DFT results

Crystal  Symmetry  Case  Method  Result  experiment
B4 magnesium sulfide  -  -  PET-OMAD-S (machine-learned potential)  bulk modulus B$_{0}$ 56 GPa  MgS (Fm-3m): bulk modulus 78.9 GPa
AgIn$_{2}$Sn$_{2}$  I4mm  -  revPBE  DOS within ~0.2 eV of E$_{F}$ 0.452 states/eV per atom  -
BaSnTi2O6  Amm2  -  DFT-HSE06  calculated smallest direct gap 3.030 eV  -
Cs$_{4}$SnS$_{4}$  P$\bar{4}$3m  (001) plane strained biaxially by +2.4%  PET-OMat-S (machine-learned potential)  strain-induced change in total energy 2.317 meV atom⁻¹; mean biaxial stress (tension positive) 0.347 GPa  -
strontium hafnate (SrHfO$_{3}$)  R3m  -  DFT-PBE  lowest zone-center optical phonon frequency (negative if imaginary) -30.26 cm-1  -
In7P4As3  Cm  -1.2% biaxial strain in the (001) plane  PET-MAD-S 1.6 (machine-learned potential)  strain-induced change in total energy 2.946 meV atom⁻¹; mean biaxial stress (tension positive) -1.452 GPa  -
Ga$_{3}$Al$_{2}$BN$_{6}$  Cm  under 4 GPa pressure  DFT (LDA)  calculated smallest direct gap 3.318 eV  -
TiMoNi$_{3}$Al$_{3}$  R3m  -  DFT-PBEsol  mass density 6.361 g/cm^3; average distance from each atom to its closest neighbor 2.462 Å; a-axis lattice constant 4.134 Å; unit cell dimension c 21.21 Å; mean distance d$_{avg}$ of the 14 nearest atoms from the Mo site 2.756 Å  -
HfZrN$_{2}$O  Cm  (010) plane strained biaxially by +4.5%  mBJ  electron effective mass m* 2.55 m0  -
InScZnO$_{4}$  R3m  (11$\bar{2}$0) plane strained biaxially by -1.6%  DFT-PBEsol  electron effective mass m* 0.26 m0  -
Hf$_{3}$SiO$_{8}$  P2/m  -  GW (G0W0@PBE)  calculated smallest direct gap 4.638 eV  -
CrTaS4  Cmmm  -  DFT-PBE  calculated band gap E$_{g}$ 0.0 eV  -